DFT results

At the HSE06 level, the zinc vacancy in Ca<sub>2</sub>N<sub>2</sub>Zn [I4/mmm, #139] shows a transition level above valence band (+3/+2) of 0.12 eV, a transition level below conduction band (+3/+2) of 1.53 eV, a transition level above valence band (+2/+1) of 1.07 eV and a transition level below conduction band (+2/+1) of 0.58 eV.